Computed values

With HSE06 hybrid DFT, we obtain for Al4 As1 Se3 [#139] a lowest q = 0 optical phonon frequency ν$_{opt}$ (minus sign if imaginary) of 88.79 cm⁻¹.
Calculations on Cu2 Y2 Zn1 [#71] with DFT (PBEsol) yield a lowest q = 0 optical phonon frequency ν$_{opt}$ (minus sign if imaginary) of 107.2 cm⁻¹, an electron-phonon coupling constant λ of 0.741 and an electron mean free path at 300 K of 3.202 nm.
With HSE06 hybrid DFT, we obtain for Ge2 La2 Te1 [#166] a lowest q = 0 optical phonon frequency ν$_{opt}$ (minus sign if imaginary) of 87.41 cm⁻¹.
Calculations on Pd7 V1 [#225] with DFT (PBEsol) yield a lowest q = 0 optical phonon frequency ν$_{opt}$ (minus sign if imaginary) of 45.32 cm⁻¹.
With r2SCAN meta-GGA, we obtain for As1 Sr1 Zn1 [#12] a lowest q = 0 optical phonon frequency ν$_{opt}$ (minus sign if imaginary) of 89.78 cm⁻¹.
Calculations on Ba2 La1 O6 Ru1 [#2] with HSE06 hybrid DFT (remark: not the ground state) yield a lowest q = 0 optical phonon frequency ν$_{opt}$ (minus sign if imaginary) of 43.21 cm⁻¹.
With DFT (PBEsol), we obtain for Sr2HfSnO6 [C2/m] (on the lattice of Sr2TiSnO6) a lowest q = 0 optical phonon frequency ν$_{opt}$ (minus sign if imaginary) of 82.77 cm⁻¹, a ⟨ε$_∞$⟩ of 4.269 and a mean long-wavelength refractive index of 2.066.
With DFT (PBEsol), we obtain for Co1 Mo1 Ru4 [#146] (-0.8% isotropic strain within the (0001) plane) a lowest q = 0 optical phonon frequency ν$_{opt}$ (minus sign if imaginary) of 154.3 cm⁻¹.